First-principles data

[DFT (PBE)] stannite copper manganese tin sulfide, +0.75% biaxial strain in the (100) plane: volume = 20.8 Å³ per atom
[GFN1-xTB (tight binding)] trigonal InGa3N4 [No. 156]: volume = 13.9 Å³ per atom
[DFT (PBEsol)] monoclinic Sn2Cu2Ag3Pd [No. 6], -0.5% biaxial strain in the (100) plane: electronic density of states near the Fermi level (within about 0.2 eV) = 0.303 states/eV per atom, energy difference ΔE with respect to the unstrained lattice = 0.465 meV per atom, ⟨σ∥⟩ (tension positive) = -0.750 GPa
[r2SCAN meta-GGA] Zn3Sb2 [Pn-3m], at 1.5 GPa (remark: doubtful): electronic density of states near the Fermi level (within about 0.2 eV) = 0.230 states/eV per atom
[DFT (PBE)] trigonal Si4Ge2CSn [No. 156], P3m1 order with 27% unlike pairs: electronic density of states near the Fermi level (within about 0.4 eV) = 0.113 states/eV per atom, energy per atom referenced to the P3m1-ordered phase with 31% unlike pairs = -101.8 meV per atom
[DFT-LDA] L10 CuNi: formation energy = 0.06 eV per atom
[DFT (PBEsol)] trigonal MgHfCs2Br6 [No. 164]: formation energy = -1.53 eV per atom
[B3LYP] trigonal strontium cerium oxide [No. 156], +0.8% biaxial strain in the (0001) plane: calculated direct gap Eg,dir = 3.715 eV
[r2SCAN meta-GGA] tetragonal Ni2LuSi2 [No. 139]: electronic density of states near the Fermi level (within about 0.2 eV) = 0.577 states/eV per atom
[SevenNet-0 (machine-learned potential)] trigonal TiSiC2 [No. 156]: bulk elastic modulus = 202 GPa
[AM05] rhombohedral TaTiCSi [No. 160]: electronic density of states near the Fermi level (within about 0.2 eV) = 0.593 states/eV per atom, mean carrier speed at the Fermi energy = 4.366 10⁵ m/s
[DFT (PBE)] tetragonal Fe11V4Hf5 [No. 87]: volume = 13.7 Å³ per atom
[r2SCAN meta-GGA] trigonal LiNaSe2 [No. 156]: formation energy = -0.98 eV per atom
[PBE+U] CoCl2, sheet, +0.5% uniaxial strain in its plane, at right angles to a shortest lattice vector: magnetic moment = 1.00 μ_B/atom
[DFT (PBE)] hexagonal PtSrAs [No. 194], -2.4% uniaxial strain along [1-100]: volume = 24.1 Å³ per atom
[DFT (PBEsol)] tetragonal lutetium sesquioxide [No. 115]: VRH shear modulus G = 48.44 GPa, Hill Young's modulus EH = 128.7 GPa, C11 = 205.8 GPa, C12 = 125.6 GPa, C13 = 58.05 GPa; vs measured: Lu2O3 (Ia-3): Young's modulus 178 GPa (ceramic); Lu2O3 (Mn2O3 type, Ia-3): shear modulus 69.31 GPa (polycrystal, 293 K, 96% dense, resonance)
[DFT (PBE)] orthorhombic HgMgSeTe [No. 25], on the lattice of CdHgSeTe: VRH shear modulus G = 13.75 GPa, Hill Young's modulus EH = 36.00 GPa, Poisson's ratio (Hill) = 0.309, polycrystalline P-wave velocity = 3.046 km s⁻¹, polycrystalline transverse sound velocity = 1.601 km s⁻¹
[DFT (PBEsol)] tetragonal tungsten diarsenide [No. 139]: calculated bandgap = 0.00 eV
[HSE06@PBE] monoclinic ZrHf2GeO8 [No. 10], -1.5% biaxial strain in the (001) plane: calculated bandgap = 4.49 eV
[DFT (PBE)] WTi2VO8 [C2/m], +1% biaxial strain in the (010) plane, other dimensions held: magnetic moment = 0.24 μ_B/atom
[r2SCAN meta-GGA] tetragonal SnSi7 [No. 115], on the lattice of GeSi7: bulk elastic modulus = 113 GPa
[r2SCAN meta-GGA] wurtzite aluminum monophosphide [No. 186]: ρ_calc = 2.348 g/cm3, nearest-neighbor distance averaged over all atoms = 2.367 Å, unit cell dimension a = 3.862 Å, c lattice constant = 6.347 Å, minimum pair distance r_min around Al sites = 2.367 Å; vs measured: AlP (zincblende, F-43m): density 2.42 g/cm³ (298 K)
[DFT (PBE)] SnTiSe4, 2D sheet (remark: doubtful): electronic density of states near the Fermi level (within about 0.2 eV) = 0.210 states/eV per atom
[r2SCAN meta-GGA] rhombohedral AlBi2ScO6 [No. 146]: calculated direct gap Eg,dir = 3.431 eV